Computed values

La$_{2}$Y$_{2}$TeSe$_{3}$At$_{4}$ (Cm) | SCAN+rVV10 | formation energy -1.82 eV atom⁻¹
PtAu (Pmmn) | HSE (remark: doubtful: it includes the strain energy of another functional's geometry) | formation energy 0.05 eV atom⁻¹
ScHfAuZn (P4mm) | optB88-vdW | formation energy -0.50 eV atom⁻¹
ReNb$_{2}$S$_{2}$Se$_{4}$ (P3m1) | GGA-PBEsol (remark: doubtful: it includes the strain energy of another functional's geometry) | formation energy -0.61 eV atom⁻¹
PtAl$_{4}$Si (P4/mmm) | rev-vdW-DF2 | formation energy -0.47 eV atom⁻¹
ReGa (P213) | GGA-PBEsol | formation energy 0.15 eV atom⁻¹
Sc$_{3}$Ir$_{2}$In$_{3}$ (P$\bar{6}$2m) | HSE (remark: doubtful: it includes the strain energy of another functional's geometry) | formation energy -0.78 eV atom⁻¹
Hf3Co2In3 (P-62m) | BLYP (remark: doubtful: it includes the strain energy of another functional's geometry) | formation energy -0.18 eV atom⁻¹
WNi$_{3}$ (P6$_{3}$/mmc) | MACE-MPA-0 (machine-learned potential) | formation energy -0.05 eV atom⁻¹
YbNi4Zn (F-43m) | MACE-MPA-0 (machine-learned potential) | formation energy -0.32 eV atom⁻¹
TiTaCu$_{2}$Ge$_{4}$ (P4mm) | r²SCAN | formation energy -0.27 eV atom⁻¹
Al$_{3}$In$_{3}$P$_{4}$As$_{2}$ (P3m1) | r²SCAN | formation energy -0.51 eV atom⁻¹
Y3Cu2Ag (P4/mmm) | r²SCAN | formation energy -0.27 eV atom⁻¹
Zn2SnSiSb3P (P1, no. 1) | r²SCAN | formation energy -0.10 eV atom⁻¹
In$_{4}$NPSbAs (I$\bar{4}$) | r2SCAN+D4 | formation energy -0.19 eV atom⁻¹
TaW$_{2}$CN$_{2}$ (Amm2) | rMS-RPBEl (remark: doubtful: it includes the strain energy of another functional's geometry) | formation energy -0.25 eV atom⁻¹